Within DFT (r2SCAN), wurtzite-type Al0.75Sc0.25N with lutetium substituted on 2.08% of the cation sites (cell and ions relaxed to zero stress, one Al35Sc12LuN48 SQS cell, single ferroelectric domain) (remark: the same calculation in r2SCAN+rVV10 missed its lab check) is found to have a piezoelectric charge coefficient (d33) of 14.2 pm/V, a piezoelectric charge coefficient (d31) of -5.3 pm/V, a piezoelectric charge coefficient (d15) of -2.6 pm/V and an effective piezoelectric coefficient d33,f of a clamped film along c of 8.75 pm/V.
Within DFT-PBEsol, wurtzite Ga0.75Sc0.25N with B on 16.7% of the cation sites (stress-free, one quasi-random Ga28Sc12B8N48 cell, single domain) (remark: the same calculation in r2SCAN+rVV10 missed its lab check) is found to have a piezoelectric charge coefficient (d33) of 9.7 pm/V, a piezoelectric charge coefficient (d31) of -4.2 pm/V, a piezoelectric charge coefficient (d15) of -3.0 pm/V and an effective piezoelectric coefficient d33,f of a clamped film along c of 5.80 pm/V.